GFN1-xTB (tight binding) gives 2H-SiC in P63mc (+4.5% biaxial strain in the (10-10) plane, other dimensions held) an E_strain of 66.31 meV/atom and an average in-plane normal stress (+ tensile, − compressive) of 18.96 GPa.
Stillinger-Weber (force field) predicts that zinc-blende ZnS in F-43m (+1.5% biaxial strain in the (001) plane) has an E_strain of 2.255 meV/atom and an average in-plane normal stress (+ tensile, − compressive) of 1.217 GPa.